Sc on Si's site in diamond cubic Si [Fd-3m] (charge 0, spin 1/2, about Cs symmetry, nucleus: Si with 4 Si at 2.32 to 2.36 Å, 2.32 Å from the atom with the most spin, mean of 2 alike) was studied in hybrid DFT (HSE06) (remark: sensitive to the k-mesh), where its net spin on the atom (in its Voronoi cell) equals 0.015 electrons, its net s spin on the atom (in its PAW sphere) equals -0.001 electrons and its net d spin on the atom (in its PAW sphere) equals 0.004 electrons.

Within hybrid DFT (HSE06), a N_O-N_O pair in monoclinic hafnium oxide (charge -1, spin 1/2, on the O site with 4 Hf at a mean 2.20 Å and the O site with 4 Hf at a mean 2.20 Å, about Ci symmetry, nucleus: Hf with 6 O at 2.04 to 2.26 Å and 1 N at 2.17 Å, 2.17 Å from the atom with the most spin, mean of 2 alike) (remark: this charge is never the stable one) is found to have a net spin on the atom (in its Voronoi cell) of 0.008 electrons, a net p spin on the atom (in its PAW sphere) of 0.001 electrons and a net d spin on the atom (in its PAW sphere) of 0.004 electrons.

As on Si's site next to a vacancy of C in 4H-SiC [P63mc] (4H polytype, charge 0, spin 1/2, on the hexagonal site of Si and the quasi-cubic site of C, about Cs symmetry, nucleus: Si with 4 C at 1.88 to 1.90 Å, 3.06 Å from the atom with the most spin, mean of 2 alike) was studied in DD-PBE0 on HSE06 geometries, where its net spin on the atom (in its Voronoi cell) equals 0.018 electrons.

Within r2SCAN on HSE06 geometries, a C_Si-C_Si pair in β-silicon nitride (charge +1, spin 1/2, about Cs symmetry, nucleus: Si with 4 N at 1.71 to 1.77 Å, 3.95 Å from the atom with the most spin, mean of 2 alike) is found to have a net spin on the atom (in its Voronoi cell) of 0.003 electrons.

Within DD-PBE0 on HSE06 geometries, a P_O center in α-quartz silica [P3221, no. 154] (charge 0, spin 1/2, about C1 symmetry, nucleus: P with 2 Si at 2.16 to 2.17 Å, part of the defect and with the most spin) is found to have a net spin on the atom (in its Voronoi cell) of 0.804 electrons.